Computed values

* InP (indium phosphide) (F-43m), in shear on (110) along [1-10], other stresses relaxed: DFT (PBEsol) τ_true at shear strain γ = 21% 3.66 GPa, τ_true at shear strain γ = 24.5% 4.04 GPa, τ_true at shear strain γ = 28% 4.35 GPa, τ_true at shear strain γ = 31.5% 4.55 GPa, τ_true at shear strain γ = 35% 4.62 GPa, τ_true at shear strain γ = 38.5% 4.59 GPa
* CoSi2 (cobalt disilicide) (Fm-3m), fluorite-type structure, in shear on (001) along [100], other stresses relaxed: r2SCAN meta-GGA τ_true at shear strain γ = 1.4% 1.42 GPa, τ_true at shear strain γ = 3.5% 3.45 GPa, τ_true at shear strain γ = 7% 5.99 GPa
* LiNbO3 (lithium niobate) (R3c), LiNbO3-type structure, in shear on (01-12) along [0-111], other stresses relaxed: RPBE τ_true at shear strain γ = 11.4% 3.50 GPa
* AlN (aluminum nitride) (P63mc), ordered alloy formed by replacing 1 out of every 2 Al atoms with Ga, wurtzite structure, neutral AlGaN2 cell of symmetry P3m1, Ga fills whole (0001) planes, in shear on (10-10) along [-12-10], other stresses relaxed: RPBE τ_true at shear strain γ = 21% 17.7 GPa, τ_true at shear strain γ = 24.5% 18.6 GPa, τ_true at shear strain γ = 26.3% 18.7 GPa, τ_true at shear strain γ = 28% 18.7 GPa, τ_true at shear strain γ = 29.8% 18.2 GPa, τ_true at shear strain γ = 31.5% 17.5 GPa
* CaF2 (calcium fluoride) (Fm-3m), fluorite-type structure, in shear on (001) along [100], other stresses relaxed: RPBE τ_true at shear strain γ = 1.4% 0.32 GPa, τ_true at shear strain γ = 3.5% 0.80 GPa, τ_true at shear strain γ = 7% 1.59 GPa, τ_true at shear strain γ = 10.5% 2.36 GPa, τ_true at shear strain γ = 14% 3.11 GPa, τ_true at shear strain γ = 17.5% 3.82 GPa
* GaN (P63mc), wurtzite structure, under a constant hydrostatic tension of 2 GPa, in shear on (0001) along [1-100], other stresses relaxed, stress and strain counted from the hydrostatic state: DFT (PBEsol) τ_true at shear strain γ = 1.4% 1.28 GPa, τ_true at shear strain γ = 3.5% 3.18 GPa, τ_true at shear strain γ = 7% 6.24 GPa, τ_true at shear strain γ = 10.5% 9.12 GPa, τ_true at shear strain γ = 14% 11.7 GPa, τ_true at shear strain γ = 17.5% 14.1 GPa
* Si3N4 (P63/m), β-Si3N4-type structure, in shear on (10-10) along [-12-10], other stresses relaxed: RPBE τ_true at shear strain γ = 21% 21.4 GPa, τ_true at shear strain γ = 24.5% 24.5 GPa, τ_true at shear strain γ = 25.4% 25.3 GPa, τ_true at shear strain γ = 25.8% 25.4 GPa
* Ge (germanium) (Fd-3m), in shear on (111) along [-1-12], other stresses relaxed: RPBE τ_true at shear strain γ = 1.4% 0.52 GPa, τ_true at shear strain γ = 3.5% 1.35 GPa, τ_true at shear strain γ = 7% 2.77 GPa, τ_true at shear strain γ = 10.5% 4.08 GPa, τ_true at shear strain γ = 14% 5.36 GPa, τ_true at shear strain γ = 17.5% 6.41 GPa
* MoSi2 (molybdenum disilicide) (I4/mmm), C11b structure, in shear on (110) along [1-11], other stresses relaxed: RPBE τ_true at shear strain γ = 1.4% 2.45 GPa, τ_true at shear strain γ = 3.5% 6.07 GPa, τ_true at shear strain γ = 7% 11.8 GPa, τ_true at shear strain γ = 10.5% 16.8 GPa, τ_true at shear strain γ = 14% 21.0 GPa, τ_true at shear strain γ = 17.5% 24.2 GPa
* Ir (Fm-3m), under a constant hydrostatic pressure of 8 GPa, in shear on (111) along [11-2], other stresses relaxed, stress and strain counted from the hydrostatic state: r2SCAN meta-GGA (remark: past the first instability in r2SCAN) τ_true at shear strain γ = 12.2% 20.7 GPa, τ_true at shear strain γ = 14% 21.5 GPa, τ_true at shear strain γ = 15.2% 21.6 GPa, τ_true at shear strain γ = 17.5% 21.1 GPa, τ_true at shear strain γ = 21% 16.8 GPa
* WC (P-6m2), WC-type structure, in shear on (0001) along [1-100], other stresses relaxed: DFT (PBEsol) τ_true at shear strain γ = 15.7% 36.9 GPa, τ_true at shear strain γ = 17.5% 36.1 GPa, τ_true at shear strain γ = 21% 32.5 GPa
* Ga2O3 (C2/m), β-gallia-type structure, axes b < c < a, β = 104°, in shear on (100) along [001], other stresses relaxed: DFT (PBEsol) τ_true at shear strain γ = 21% 14.9 GPa, τ_true at shear strain γ = 22.8% 15.0 GPa